{"formula": "TaZr₂C₂N", "sg": "P3m1, no. 156", "case": "in the HfZr₂C₂N lattice", "xc": "LDA", "electronic density of states near the Fermi level (within about 0.2 eV) [states/eV per atom]": 0.313}
{"formula": "TaTi₃Si₂Ge₂", "sg": "Pmmm, no. 47", "case": "under biaxial strain of -4.5% in the (100) plane", "xc": "TPSS", "remark": "doubtful: the average over energy may be far from the value at the Fermi level itself, and can even change the other way", "electronic density of states near the Fermi level (within about 0.2 eV) [states/eV per atom]": 0.597}
{"formula": "dimolybdenum nitride", "sg": "R-3m, no. 166", "xc": "LDA", "electronic density of states near the Fermi level (within about 0.2 eV) [states/eV per atom]": 0.560, "average electron speed at the Fermi level [10⁵ m/s]": 4.201}
{"formula": "LiAg", "sg": "P3m1, no. 156", "case": "+2% axial strain in the [11-20] direction", "xc": "WC", "electronic density of states near the Fermi level (within about 0.2 eV) [states/eV per atom]": 0.326, "average electron speed at the Fermi level [10⁵ m/s]": 9.695, "applied uniaxial stress (σ > 0 for tension) [GPa]": 0.234}
{"formula": "ZrTiGe₂Si₂", "sg": "F222, no. 22", "case": "under biaxial strain of -1.5% in the (001) plane", "xc": "GGA-PBE", "electronic density of states near the Fermi level (within about 0.2 eV) [states/eV per atom]": 0.363, "E_strained − E_unstrained [meV atom⁻¹]": 6.944, "mean in-plane stress σ_∥ (positive = tensile) [GPa]": -4.493}
{"formula": "B₅N₄P", "sg": "R3m, no. 160", "case": "under biaxial strain of -1.5% in the (0001) plane", "xc": "GGA-PBE", "electronic density of states near the Fermi level (within about 0.2 eV) [states/eV per atom]": 0.085, "E_strained − E_unstrained [meV atom⁻¹]": 3.158, "mean in-plane stress σ_∥ (positive = tensile) [GPa]": -4.169}
{"formula": "InCd₃", "sg": "Pm-3m, no. 221", "case": "in the NbCd₃ lattice", "xc": "GGA-PBE", "electronic density of states near the Fermi level (within about 0.2 eV) [states/eV per atom]": 0.301, "average electron speed at the Fermi level [10⁵ m/s]": 15.12, "G_H [GPa]": 16.99, "modulus of elasticity (Hill average) [GPa]": 48.24, "elastic stiffness c11 [GPa]": 146.1, "elastic stiffness c12 [GPa]": 77.74}
{"formula": "GaAlAsBi", "sg": "R3m, no. 160", "case": "under biaxial strain of +0.5% in the (11-20) plane", "xc": "LDA", "electronic density of states near the Fermi level (within about 0.2 eV) [states/eV per atom]": 0.066, "E_strained − E_unstrained [meV atom⁻¹]": 0.512, "mean in-plane stress σ_∥ (positive = tensile) [GPa]": 0.565}
{"formula": "Mg₃B₅C", "sg": "Amm2, no. 38", "case": "under biaxial strain of +1.2% in the (010) plane", "xc": "vdW-DF-cx", "electronic density of states near the Fermi level (within about 0.2 eV) [states/eV per atom]": 0.157}
{"formula": "SbVS₄", "sg": "P-6m2, no. 187", "xc": "r2SCAN+rVV10", "electronic density of states near the Fermi level (within about 0.2 eV) [states/eV per atom]": 0.356, "spin polarization near E_F [%]": 25.41, "maximum local spin moment [μ_B]": 1.244}
{"formula": "OsNi₂Si", "sg": "Fm-3m, no. 225", "xc": "LDA", "electronic density of states near the Fermi level (within about 0.2 eV) [states/eV per atom]": 1.058, "average electron speed at the Fermi level [10⁵ m/s]": 2.059}
{"formula": "AgAuO", "sg": "P4/mmm, no. 123", "case": "external pressure of 2.5 GPa", "xc": "GGA-PBEsol", "electronic density of states near the Fermi level (within about 0.2 eV) [states/eV per atom]": 0.232, "average electron speed at the Fermi level [10⁵ m/s]": 7.803}